rev-vdW-DF2 predicts that WTiGe (P$\bar{6}$2m, #189) (remark: doubtful: it includes the strain energy of another functional's geometry) has an energy of formation of -0.26 eV/atom. PET-OMat-S (machine-learned potential) gives Tl$_2$Zn$_5$S$_8$ (I$\bar{4}$m2, #119) an energy of formation of -0.55 eV/atom.